Simulation summary

According to HSE06 ΔSCF on r2SCAN+rVV10 geometries, an Al atom (in C2H6AlO; bonded to O and C, and to 2 O of the surface) of the adsorbed product of the step O-AlMe2* + H2O2 → O-AlMe(OMe)* + H2O (earlier: AlMe3 monomer binds at O-H and loses Me as CH4) on hydroxylated α-Al2O3(0001), with 15.3 bridging OH per nm² (coverage 0.73 per nm²) (remark: its lab check passed, but had no case like this; the product may have lower forms) has a ΔEB(Al 2p3/2) relative to the substrate line of 0.02 eV.